DFT results

4H-carborundum (No. 186), rhodium on the carbon site (Rh_{C}), 4H, C(k) site, q = +1, defect concentration 1×10²⁰ cm⁻³, T = 300 K, RTA, free-carrier scattering neglected
functional: PBEsol (partly with r²SCAN force constants) + T-matrix and Boltzmann transport
remark: the same calculation in r2SCAN missed its lab check on dopants that give free carriers; the defect's scattering is probably a little low; from a small supercell, whose images affect the defect strongly
frequency at which the cumulative κL reaches 50% of its total: 3.0 THz
cutoff phonon mean free path for 50% accumulation of κ_lat: 200 nm